formula & symmetry & system & theory & remark & result \\
\hline
Co4Hf3V & Im-3m & - & PBEsol+SOC & - & net magnetic moment μ 0.63 μ_B/atom \\
Ir$_4$P$_4$Te$_3$S & R3, no. 146 & +3% biaxial (0001) strain at constant perpendicular cell length & r²SCAN & - & calculated E$_g$ (direct) 1.430 eV \\
NbWGeC3 & P3m1 & - & GGA-PBEsol & - & lowest optical-branch frequency at the BZ center (negative for an imaginary mode) 80.73 cm⁻¹ \\
magnesium cadmium mercury sulfide MgCd$_2$HgS$_4$ & Pm, no. 6 & +2.4% axial strain along [001] at fixed cross-section & DD-RSH-CAM & - & calculated E$_g$ (direct) 2.591 eV \\
barium bismuth arsenide BaBiAs & P2$_1$/m, no. 11 & - & SevenNet-0 (machine-learned potential) & doubtful & ΔH$_f$ -0.79 eV per atom \\
silver niobium oxide Ag$_3$NbO$_4$ & Imm2, no. 44 & - & r²SCAN & doubtful: it relaxed to a cell whose proportions differ from the given one's by over 8% & ΔH$_f$ -1.09 eV per atom \\
barium lanthanum zirconium oxide BaLa$_2$ZrO$_6$ & R3, no. 146 & - & mBEEF & - & cell volume per atom 17.0 Å³/atom \\
Cs$_6$Te$_2$SeS & P3, no. 143 & - & optB86b-vdW & doubtful: it includes the strain energy of another functional's geometry & ΔH$_f$ -1.11 eV per atom \\